Simulation summary

* Ti$_{2}$RuCoSi$_{2}$ (#31), (100) face, 7.6 Å thick: BEEF-vdW (remark: doubtful: it includes the strain energy of another functional's geometry) surface energy 2.53 J/m^2